First-principles data

At the r2SCAN+rVV10 level, Pca2₁ Hf0.5Zr0.5O2 with 18.8% Ho on cation sites, compensated by vacancies on 4.69% of O sites (fully relaxed, single Hf13Zr13Ho6O61 SQS) (remark: the polar phase is strongly distorted; a more distorted form of the stress-free polar phase is lower) shows a mean Born effective charge on Ho atoms of 3.94 e, a mean Born effective charge on Hf atoms of 5.15 e, a mean Born effective charge on Zr atoms of 5.23 e and a mean Born effective charge on O atoms of -2.60 e.